Simulation summary

When Si substituted for Co at the Σ3 (112)[1-10] STGB in cubic fluorite-type CoSi<sub>2</sub> (Γ = 1/1.04 nm⁻² (antisite atoms)) is calculated with PBEsol (remark: not checked against measurements), the segregation energy from a substitutional site in bulk CoSi2 (negative if bound) (most stable site) is -0.52 eV.